Calculated properties

Formula; Symmetry; System; Theory; Remark; Substitution energy [eV]
chalcopyrite ZnGeAs2; I-42d; Si substituting for As, under +3% of biaxial strain in the (001) plane, 1 in 16; vdW-DF-cx; doubtful: it includes the strain energy of another functional's geometry; 1.04